Simulation summary

According to one-shot HSE06 on r2SCAN+rVV10 orbitals and geometries, an unsupported 5-cation-layer Hf0.5Zr0.5O2 (111) slab cleaved from the centrosymmetric orthorhombic Pbcn phase (indexed with a = 4.9 Å, b = 5.7 Å, c = 5.2 Å, alternating Hf/Zr layers, coverage of 2 H2O per 48 Å² surface cell on each side) (remark: the same calculation in r2SCAN+rVV10 missed its lab check; it may have no barrier to the lower form; only metastable) has a surface energy per unit area (mean of both faces, relative to the crystal and free H2O at 0 K) of 0.24 J m-2.